formula & space group & case & method & remark & formation energy per atom [eV/atom] \\
\hline
Sr2PdAg & P4/mmm & - & hybrid DFT (HSE06) & - & -0.44 \\
La4Pt2Pd2As3P & Cm & chemically ordered, Cm & SevenNet-l3i5 (machine-learned potential) & - & -1.32 \\
Sc4Se & Cmce & - & r2SCAN+rVV10 & doubtful: it includes the strain energy of another functional's geometry & -0.58 \\
Sc4Ag2ZnAl & R-3m & - & r2SCAN+SOC & - & -0.37 \\
La2FeAlO6 & P4/mmm & - & WC & doubtful: it includes the strain energy of another functional's geometry & -2.88 \\
CrS2 & Fd-3m & - & SevenNet-l3i5 (machine-learned potential) & doubtful: it includes the strain energy of another functional's geometry & -0.54 \\
MgSnO2 & I4mm & - & rev-vdW-DF2 & - & -2.02 \\
CoNiPd2 & P-6m2 & - & r2SCAN+rVV10 & - & 0.09 \\